Computed values

La3Au3BiSb3 (R3c), species: O2
functional: hybrid DFT (HSE06)
energy given off on taking up O2: 7.77 eV per molecule
mass that the first step takes up as O2: 0.7 %

Sb4O4BrF3 (Pc, #7), species: O2
functional: r2SCAN+rVV10
energy given off on taking up O2: 3.91 eV per molecule
mass that the first step takes up as O2: 1.4 %